Computed values

crystal	space group	case	functional	remark	result	experiment
GaAlN2	P3m1	P3m1 order with 17% unlike pairs	PBE+D3	doubtful: it includes the strain energy of another functional's geometry	energy relative to the P3m1 order with 33% unlike pairs -0.843 meV/atom	-
ordered Hf0.5Zr0.5SnTe4	-	two-dimensional crystal, +1.5% biaxial strain in its plane	DFT (PBEsol)	-	density of states within about 0.2 eV of the Fermi level 0.370 states/eV per atom; energy relative to the unstrained cell 3.412 meV/atom; mean in-plane stress, positive in tension 0.830 N/m	-
ordered Cd0.75Zn0.25Se0.25Te0.75	R3m, #160	-	PET-MAD-S 1.6 (machine-learned potential)	without LO-TO splitting	highest zone-center phonon frequency 212 cm⁻¹	-
MnCo7	Cmm2, #35	-	DFT (PBE)	-	density 8.758 g/cm³; mean distance to the nearest neighbour 2.467 Å; lattice constant a 4.970 Å; lattice constant b 8.211 Å; lattice constant c 4.343 Å; mean distance from the Mn site to its 12 nearest neighbours 2.513 Å	-
La2LuAlO6	R-3, #148	-	DFT (PBE)	-	density 7.409 g/cm³; mean distance to the nearest neighbour 2.058 Å; lattice constant a 5.717 Å; lattice constant c 13.68 Å; mean distance from the Lu site to its 6 nearest neighbours 2.175 Å	-
B33 CuZr	-	-1.5% biaxial strain in the (100) plane	DFT (r2SCAN)	-	lattice constant a 3.301 Å; lattice constant b 10.30 Å; lattice constant c 4.052 Å; density 7.459 g/cm³; mean distance to the nearest neighbour 2.620 Å; shortest distance from Cu to its first shell of neighbours 2.502 Å	unstrained CuZr (amorphous): density = 7.3 g/cm³ (melt-spun metallic glass ribbon)
ScTaO4	I-4m2, #119	-	DFT (PBE)	-	elastic Debye temperature 429.5 K	-
ScNbO4	P-4m2, #115	-	SevenNet-l3i5 (machine-learned potential)	-	lowest optical phonon at the zone centre (negative if imaginary) -166.7 cm⁻¹	-
HfS2	-	two-dimensional crystal, on the lattice of TiS2	DFT (PBE)	-	calculated smallest direct gap 1.452 eV	-
MnNiS2	Fd-3m	-	vdW-DF-cx	doubtful	density of states within about 0.4 eV of the Fermi level 0.620 states/eV per atom; spin polarisation near the Fermi level -1.34 %; largest spin moment on one atom 3.417 μB	-
LaIrSi3	I4mm, #107	-2% biaxial strain in the (001) plane	DFT (r2SCAN)	without LO-TO splitting	highest zone-center phonon frequency 386 cm⁻¹	-
InGaO3	Cm, #8	-0.8% uniaxial strain along [001]	DFT (r2SCAN)	-	calculated smallest direct gap 1.992 eV	unstrained InGaO3 (β-Ga2O3 type, C2/m): band gap = 3.3 eV (approximate)
In3Li5O4	C2/m, #12	-	TPSS	-	density of states within about 0.4 eV of the Fermi level 0.185 states/eV per atom	-
TiTaSi4	Amm2, #38	-0.75% biaxial strain in the (001) plane	DFT (PBE)	-	density of states within about 0.2 eV of the Fermi level 0.428 states/eV per atom	-
SiO2	I41/amd	-	PBE0@PBE	-	calculated band gap 8.93 eV	SiO2 (phase not stated): band gap = 9.0 eV (300 K)
ordered WS1.75Se0.25	P3m1, #156	-3% uniaxial strain along [11-20], other dimensions held	rev-vdW-DF2	-	calculated smallest direct gap 1.584 eV	-
ordered Ga0.5Al0.5Bi	Pmc21, #26	-	MACE-MPA-0 (machine-learned potential)	without LO-TO splitting	highest zone-center phonon frequency 248 cm⁻¹	-
La2ScAlO6	I4/m, #87	+3% biaxial strain in the (001) plane	DFT (r2SCAN)	-	mean electron effective mass 0.76 electron masses	-
rock-salt TbSe	-	-	hybrid DFT (HSE06)	-	calculated band gap 0.00 eV	-
W2MoReTe8	Pm, #6	at 6 GPa	PBE+D3(BJ)	-	density of states within about 0.4 eV of the Fermi level 0.402 states/eV per atom	-
NbSiC2	P3m1, #156	+1.5% uniaxial strain along [1-100], other dimensions held	CHGNet 0.3.0 (machine-learned potential)	-	energy relative to the unstrained cell 2.143 meV/atom; uniaxial stress, positive in tension 4.062 GPa	-
ordered GeS0.5Se0.5	-	two-dimensional crystal, +1% biaxial strain in its plane	hybrid DFT (HSE06)	-	calculated smallest direct gap 1.603 eV	-
Rb3CsCl3I	Pm-3m	-2% uniaxial strain along [110]	DFT (PBE)	-	calculated band gap 4.37 eV	-
CoPdPAs	Pmm2, #25	-	TPSS	doubtful: it includes the strain energy of another functional's geometry	formation energy -0.24 eV per atom	-
In4PO4I	C2/m	-	r2SCAN+rVV10	doubtful: it includes the strain energy of another functional's geometry	formation energy -1.18 eV per atom	-
cubic perovskite BaTiO3	-	+2% uniaxial strain along [111], other dimensions held	r2SCANh	-	calculated band gap 2.73 eV	unstrained BaTiO3 (Pm-3m): band gap = 3.41 eV (thermal gap from high-temperature equilibrium conductivity (above 600 C), conductivity minimum vs PO2)
Cu2WS4	-	sheet	hybrid DFT (HSE06)	-	calculated band gap 2.31 eV	-
Pt7NiGe3Si5	Pm, #6	-1.2% biaxial strain in the (001) plane	DFT (PBEsol)	-	longest distance from Pt to its first shell of neighbours 3.076 Å; strain normal to the (001) plane 1.423 %	-
ordered In0.5Ga0.5Te0.5Se0.5	P2/m, #10	-	DFT (r2SCAN)	-	shortest distance from Se to its first shell of neighbours 2.844 Å; longest distance from Se to its first shell of neighbours 3.179 Å	-
BN	P-6m2	+3% biaxial strain in the (0001) plane	GFN1-xTB (tight binding)	-	lowest optical phonon at the zone centre (negative if imaginary) 13.11 cm⁻¹	-
TlMnO3	P63cm, #185	-	PBE+U	-	formation energy -1.52 eV per atom	-
ordered KTa0.5Nb0.5O3	Fm-3m, #225	-	MACE-MPA-0 (machine-learned potential)	-	energy relative to the Pm structure 1.82 meV/atom	-